Simulation summary

With DFT (LDA), we obtain for the (11-20) surface of ordered In0.6Ga0.4As0.8Sb0.2 (space group No. 160) (film 4.2 angstroms in thickness) (remark: doubtful: it includes the strain energy of another functional's geometry) a surface energy per unit area of 0.51 J/m2. Calculations on the (100) surface of Ba2HfS2Se2 (space group No. 139) (film 12.3 angstroms in thickness) with BEEF-vdW (remark: doubtful: it includes the strain energy of another functional's geometry) yield a surface energy per unit area of 0.57 J/m2. With PET-OMAD-S (machine-learned potential), we obtain for the (10-10) surface of C14 Mg2Lu (space group No. 194) (film 5.1 angstroms in thickness) a surface energy per unit area of 0.93 J/m2. Calculations on the (010) surface of K2PbSeTe (space group No. 11) (film 13.5 angstroms in thickness) with DFT-HSE06 yield a surface energy per unit area of 0.20 J/m2. Calculations on the (110) surface of TaMo3 (space group No. 225) (film 11.2 angstroms in thickness) with PET-OMAD-S (machine-learned potential) yield a surface energy per unit area of 3.00 J/m2. Calculations on the (110) surface of Sc4TiAs5 (space group No. 87) (film 11.9 angstroms in thickness) with vdW-DF-cx (remark: doubtful: it includes the strain energy of another functional's geometry) yield a surface energy per unit area of 1.35 J/m2. Calculations on the (001) surface of Pt5P2 (space group C2/c) (3.7 Å film) with DFT-HSE06 (remark: doubtful: it includes the strain energy of another functional's geometry) yield a surface energy per unit area of 1.43 J/m2. Calculations on the (100) surface of Ti2In3 (space group No. 83) (film 10.1 angstroms in thickness) with DFT (LDA) (remark: doubtful: it includes the strain energy of another functional's geometry) yield a surface energy per unit area of 1.53 J/m2. Calculations on the (010) surface of Rb2LiVS4 (space group Fddd) (13.0 Å film) with DFT (LDA) (remark: doubtful: it includes the strain energy of another functional's geometry) yield a surface energy per unit area of 0.28 J/m2. Calculations on the (110) surface of Ti3Se4 (space group No. 12) (film 13.3 angstroms in thickness) with optB88-vdW (remark: doubtful: it includes the strain energy of another functional's geometry) yield a surface energy per unit area of 0.91 J/m2. Calculations on the (0001) surface of Nb3C2 (space group R-3c) (15.0 Å film) with DFT-r2SCAN yield a surface energy per unit area of 3.31 J/m2. With DFT-r2SCAN, we obtain for the (11-20) surface of HgP2 (space group No. 194) (film 4.9 angstroms in thickness) (remark: doubtful: it includes the strain energy of another functional's geometry) a surface energy per unit area of 0.42 J/m2. With DFT-r2SCAN, we obtain for the (110) surface of Rb2Ni3S4 (space group No. 69) (film 5.0 angstroms in thickness) a surface energy per unit area of 0.81 J/m2. Calculations on the (100) surface of TaNi4Ga (space group No. 12) (film 4.2 angstroms in thickness) with DFT-r2SCAN yield a surface energy per unit area of 1.98 J/m2. Calculations on the (11-20) surface of MgCuS2 (space group P3m1) (3.8 Å film) with PET-MAD-S 1.6 (machine-learned potential) yield a surface energy per unit area of 0.42 J/m2. Calculations on the (110) surface of GdRhSi (space group No. 62) (film 7.3 angstroms in thickness) with HISS (remark: doubtful: it includes the strain energy of another functional's geometry) yield a surface energy per unit area of 1.82 J/m2. With DFT (LDA), we obtain for the (101) surface of Ni2TlSe2 (space group No. 139) (film 7.3 angstroms in thickness) (remark: doubtful: it includes the strain energy of another functional's geometry) a surface energy per unit area of 0.64 J/m2. Calculations on the (100) surface of AgNbSe3 (space group No. 63) (film 6.9 angstroms in thickness) with DFT-r2SCAN yield a surface energy per unit area of 0.63 J/m2. With HSEsol, we obtain for the (001) surface of Sr2Rh3Sb4 (space group Fmmm) (19.9 Å film) (remark: doubtful: it includes the strain energy of another functional's geometry) a surface energy per unit area of 0.26 J/m2. Calculations on the (11-20) surface of Ti2PtAgAl2 (space group P-6m2) (4.4 Å film) with r²SCAN+SOC (remark: doubtful: it includes the strain energy of another functional's geometry) yield a surface energy per unit area of 1.67 J/m2. Calculations on the (111) surface of Pt3O4 (space group No. 223) (film 4.8 angstroms in thickness) with DFT-PBEsol yield a surface energy per unit area of 1.76 J/m2. With HISS, we obtain for the (110) surface of MgY2Sc (space group P4mm) (14.9 Å film) (remark: doubtful: it includes the strain energy of another functional's geometry) a surface energy per unit area of 1.01 J/m2. Calculations on the (100) surface of AgAl3 (space group No. 59) (film 8.7 angstroms in thickness) with DFT-PBEsol yield a surface energy per unit area of 1.09 J/m2. Calculations on the (010) surface of TaMn2Co3 (space group Cmmm) (6.2 Å film) with PBEsol+SOC yield a surface energy per unit area of 2.56 J/m2. With DFT-r2SCAN, we obtain for the (10-10) surface of Y6AlSb2 (space group P-62m) (7.1 Å film) a surface energy per unit area of 0.92 J/m2. With DFT-PBEsol, we obtain for the (110) surface of Ta8Zn (space group I4/mmm) (13.6 Å film) a surface energy per unit area of 2.76 J/m2. With DFT (LDA), we obtain for the (001) surface of Ir2Rh (space group No. 71) (film 8.1 angstroms in thickness) (remark: doubtful: it includes the strain energy of another functional's geometry) a surface energy per unit area of 3.96 J/m2. With PET-OMAD-S (machine-learned potential), we obtain for the (010) surface of NbW3Mo8 (space group No. 65) (film 14.1 angstroms in thickness) a surface energy per unit area of 3.77 J/m2. With r²SCAN+rVV10, we obtain for the (11-20) surface of KZnP (space group No. 194) (film 4.0 angstroms in thickness) a surface energy per unit area of 0.63 J/m2. Calculations on the (001) surface of CaNi4Si6 (space group No. 121) (film 8.4 angstroms in thickness) with DFT-HSE06 (remark: doubtful: it includes the strain energy of another functional's geometry) yield a surface energy per unit area of 1.11 J/m2. Calculations on the (010) surface of ZrWMoN2 (space group No. 9) (film 10.4 angstroms in thickness) with vdW-DF-cx (remark: doubtful: it includes the strain energy of another functional's geometry) yield a surface energy per unit area of 2.85 J/m2. Calculations on the (10-10) surface of Ni3In (space group P63/mmc) (13.7 Å film) with DFT-PBEsol yield a surface energy per unit area of 1.52 J/m2.